DFT results

formula	system	method	remark	net Bader charge of the reacting Mo atom at the TS [e]	net Bader charge of the reacting C atom at the TS [e]	net Bader charge of the reacting H atom at the TS [e]
bare Mo(110) slab	reaction SiH2(NEt2)2 → C8H21N2Si* + H* (by C-H scission; SiH2(NEt2)2 = bis(diethylamino)silane) at a full inhibitor layer of (dimethylamino)trimethylsilane (bound by SiMe3(NMe2) → SiC5H14N* + ½ H2; 2.0 per nm²), lateral cell area: 1.54 nm²	r2SCAN+rVV10	the inhibitors move aside, over an unknown barrier	0.23	-0.23	-0.15